[r²SCAN] TiPdIn2 (P4/mmm, no. 123): unscreened plasma frequency = 3.80 eV, rms Fermi velocity ⟨v_F²⟩^(1/2) = 4.91 ×10⁵ m/s, resistivity–mean free path product (ρλ) = 17.6 ×10⁻¹⁶ Ω m², lowest free-carrier plasma energy = 3.56 eV, ħω_p (max) = 4.24 eV, ρλ product along the best axis = 17.2 ×10⁻¹⁶ Ω m²
[r²SCAN] CrSbTe (P2_13, no. 198): modulus of rigidity (G) = 45.9 GPa, Young's modulus (Y) = 111 GPa, Poisson ratio (ν) = 0.21, ρ = 6.73 g cm⁻³, B = 65.0 GPa, universal anisotropy index A^U = 0.08
[r²SCAN+rVV10] KCu2VCl8 (P-1, no. 2): effective mass of holes at 5° to the c-axis = 7.0 m_e, m* of holes at 5° from the a-axis = 14 m_e
[r²SCAN] ScNbSi (I4/mmm, no. 139): density of states at the Fermi level = 0.76 per eV per atom
[r²SCAN] TiIr7 (Fm-3m, no. 225): V/N = 14 Å3/atom
[r²SCAN] EuPdAt4O12 (C2): mean atoms-in-molecules (AIM) basin volume for Eu = 17.1 Å3, mean atoms-in-molecules (AIM) basin volume for Pd = 17.9 Å3, mean atoms-in-molecules (AIM) basin volume for At = 16.3 Å3, mean atoms-in-molecules (AIM) basin volume for O = 13.8 Å3
[r²SCAN+rVV10] Ta3SeI3Br4 (P3m1, no. 156): average Bader charge of Ta = 1.46 e, average Bader charge of Se = -0.74 e, average Bader charge of I = -0.47 e, average Bader charge of Br = -0.55 e
[r²SCAN+rVV10] ordered Ba3AsSe0.5S0.5 (P2_1/c, no. 14): electron occupation of the 5p subshell per barium atom = 6.0, VBM-referenced center of mass of the occupied Ba 5p partial DOS = -14.39 eV, electron occupation of the 4s subshell per arsenic atom = 1.8, VBM-referenced center of mass of the occupied As 4s partial DOS = -9.91 eV, electron occupation of the 4p subshell per arsenic atom = 4.9, VBM-referenced center of mass of the occupied As 4p partial DOS = -1.93 eV
[r²SCAN+rVV10] La4GePS2 (P2/m, no. 10): unscreened plasma energy of the conduction electrons = 3.28 eV, energy of the lowest-lying plasmon = 11.83 eV, solar absorptance α_s (opaque) = 67 %, T_lum (film thickness 10 nm) = 55 %, width of the energy range where the principal components of Re ε differ in sign = 0.00 eV, mean interband ε″ (800–2500 nm) = 4.7
[r²SCAN+U] Ba4CrTa3O12 (Im-3m, no. 229): site-resolved magnetic moment (Cr) = 2.30 μ_B, site-resolved magnetic moment (Ta) = -0.23 μ_B
[r²SCAN] CaCuO2 (P2_1/c, no. 14): d_NN(Cu–O) = 1.94 angstrom, d_NN(Ca–O) = 2.34 angstrom
[HSE06 with spin–orbit coupling] Ge5As2Te8 (P-3m1, no. 164): smallest principal electron effective mass = 0.37 m_e, largest principal electron effective mass = 7.7 m_e, electron density-of-states effective mass = 1.0 m_e, CB effective density of states at 300 K = 2.6e+19 cm⁻³, hole effective mass m_p* = 0.11 m_e, m_h* in the lightest direction = 0.074 m_e
[r²SCAN] PbMgZnF6 (P-31c, no. 163): in-plane (ab) electron effective mass = 0.64 m_e, electron effective mass along [001] = 0.66 m_e
[r²SCAN with spin–orbit coupling] Li2GaAlS4 (I-4): magnitude of the valence-band spin splitting = 0.00 meV, coefficient α of the SOC-induced valence-band spin splitting = 0.05 eV Å, conduction-band spin splitting = 0.00 meV
[r²SCAN] ZrRuSn (P-62m, no. 189): mean interband ε″ (800–2500 nm) = 16
[r²SCAN] AgInGa (F-43m, no. 216): L* = 93, CIELAB red-green coordinate a* = 0.00, color parameter b* = -1, CIE 1976 a,b chroma = 1
[r²SCAN] VRu2Pt (P4/mmm, no. 123): N_3d(E_F) of V in states/(eV·V atom) = 0.60, N_4d(E_F) of Ru in states/(eV·Ru atom) = 0.95, N_5d(E_F) of Pt in states/(eV·Pt atom) = 0.31
[r²SCAN] FeCo14Ga (Cmmm): volume magnetization μ_0M = 1.90 T, Fermi-level spin polarization = -68 %
[r²SCAN] LaNi2P2 (P4/nmm): N_5d(E_F) of La in states/(eV·La atom) = 0.26, N_4f(E_F) of La in states/(eV·La atom) = 0.071, N_3d(E_F) of Ni in states/(eV·Ni atom) = 0.52, N_3p(E_F) of P in states/(eV·P atom) = 0.25
[r²SCAN+rVV10 shifted to the HSE06 gap] AuAsTe (Pca2_1, no. 29): RI at 589 nm (along a) = 3.67, n (E ∥ b, λ = 589 nm) = 5.45, n_c(589 nm) = 5.15
[r²SCAN] PdAgAuBi (F-43m, no. 216): N_4d(E_F) of Pd in states/(eV·Pd atom) = 0.16, N_4d(E_F) of Ag in states/(eV·Ag atom) = 0.035, N_5d(E_F) of Au in states/(eV·Au atom) = 0.055, N_6s(E_F) of Bi in states/(eV·Bi atom) = 0.006, N_6p(E_F) of Bi in states/(eV·Bi atom) = 0.37
[r²SCAN] β-GaAlO3: modulus of rigidity (G) = 95.5 GPa, Young's modulus (Y) = 246 GPa, Poisson ratio (ν) = 0.29, ρ = 4.89 g cm⁻³, B = 192 GPa, universal anisotropy index A^U = 0.92
[r²SCAN+U] ZnMn3O6 (P2_1/c, no. 14): mean atoms-in-molecules (AIM) basin volume for Zn = 9.6 Å3, mean atoms-in-molecules (AIM) basin volume for Mn = 7.7 Å3, mean atoms-in-molecules (AIM) basin volume for O = 11.4 Å3
[r²SCAN] ordered LiGe0.5Si0.5VO5 (Pm, no. 6): V/N = 12 Å3/atom
[r²SCAN+U] Tl3Ni2CoF9 (P-3m1, no. 164): hole effective mass m_h* in the (001) plane = 4.1 m_e, m_h* (∥ c) = 16 m_e
[r²SCAN] La5Ga2P (Pnma, no. 62): electron occupation of the 4p subshell per gallium atom = 2.2, Ga 4p-band center vs. E_F (occupied states) = -0.99 eV, electron occupation of the 3p subshell per phosphorus atom = 3.7, P 3p-band center vs. E_F (occupied states) = -3.00 eV
[r²SCAN] La3Mg4 (I4/mmm, no. 139): N_5d(E_F) of La in states/(eV·La atom) = 1.46, N_4f(E_F) of La in states/(eV·La atom) = 0.14
[r²SCAN] CaRu2Ga3 (Cmcm): volume-normalized absorption cross section of a small nanosphere in water (400–700 nm) = 28 μm²/μm³, volume-normalized absorption cross section of a small nanosphere in water (700–1350 nm) = 6.4 μm²/μm³
[r²SCAN] MgGa6Al3 (P21/m): V_zz at the Mg nucleus = -0.20 ×10²¹ V/m², EFG asymmetry parameter η at the Mg site = 0.44, magnitude of the Mg quadrupole coupling constant = 0.958 MHz, frequency of the uppermost Mg NQR line = 0.278 MHz
[r²SCAN] ZrPt6Zn5 (Cmmm, no. 65) (remark: metallic, and in good metals electrons carry most of the heat): bulk/shear modulus ratio = 2.79, speed of sound (longitudinal) = 4.40 km/s, transverse sound velocity = 2.17 km/s, mean sound velocity v_m = 2.43 km/s, Debye temperature = 295 K, κ_L,min = 0.80 W/mK
[r²SCAN] MoNi (P2_1/m, no. 11): modulus of rigidity (G) = 90.5 GPa, Young's modulus (Y) = 243 GPa, Poisson ratio (ν) = 0.34, ρ = 9.97 g cm⁻³, B = 258 GPa, universal anisotropy index A^U = 1.8
[r²SCAN] SrBiO(BO3) (P2_1/c, no. 14): V/N = 14 Å3/atom